Calculations on orthorhombic NaRb3Br4 (Cmmm, orthorhombic) with r²SCAN+rVV10 yield a hole mass (along a) of 3.1 m_e, a hole mass (along c) of 3.2 m_e and a hole mass (along b) of 3.2 m_e.